Simulation summary

formula & space group & case & method & remark & result \\
\hline
YMnAl₃ & Pm3̄m & - & HSE06 & - & calculated bandgap energy 0.00 eV \\
TaNi₆Cu₅ & P2/m & neutral Cu_Ni defect (next to 7 Cu, 4 Ni and 1 Ta), 24-atom cell & r2SCAN & - & mean outward relaxation of the nearest neighbours around the defect 0.011 Å; largest host-atom relaxation distance 0.064 Å \\
VMoIr₆ & P6̄m2 & - & MACE-MPA-0 (machine-learned potential) & - & formation energy from the elements -0.40 eV atom⁻¹ \\
Y2RhZn6 & P-3m1 & - & SG4 & doubtful: it includes the strain energy of another functional's geometry & formation energy from the elements -0.39 eV atom⁻¹ \\